DFT results

crystal & symmetry & functional & result \\
\hline
KVO$_{2}$(IO$_{3}$)$_{2}$ & P2$_{1}$/c & r2SCAN & shortest V–O bond length 1.63 Å; shortest I–O bond length 1.78 Å; shortest K–O bond length 2.79 Å \\
NaTaS$_{3}$ & C2/c & r²SCAN with spin–orbit coupling & energy separation of the spin-split valence bands 0.00 meV; valence-band spin-splitting coefficient α 0.00 eV Å; conduction-band spin splitting 0.00 meV; conduction-band spin-splitting constant α 0.00 eV Å \\
La$_{4}$GeSi$_{3}$ & Pmm2 & r2SCAN & J$_{s}$ 0.001 T; spin polarization P at the Fermi energy 0.0 % \\
alpha-Y$_{2}$TiO$_{5}$ & - & r2SCAN & energy separation between the two highest valence bands 0.00 eV \\
Hf4MnIn & C2/c & r2SCAN & shortest Hf–Mn bond length 2.66 Å; shortest Hf–In bond length 2.98 Å \\
FePd2Ag & P4/mmm & r2SCAN & average partial charge on iron by Bader partitioning 0.77 e; average partial charge on palladium by Bader partitioning -0.41 e; average partial charge on silver by Bader partitioning 0.06 e \\
BaCa2BiAs & P4mm & r²SCAN+rVV10 & energy separation between the two highest valence bands 0.00 eV \\
Pb2VOF6 & C2/c & r²SCAN+U & J$_{s}$ 0.079 T \\